isolated Na atom on a suspended pristine 1H-WS2 monolayer, where the adatom comes to rest; r²SCAN+rVV10; Bader charge of Na: 0.91 e; minimum Na–S separation: 2.76 Å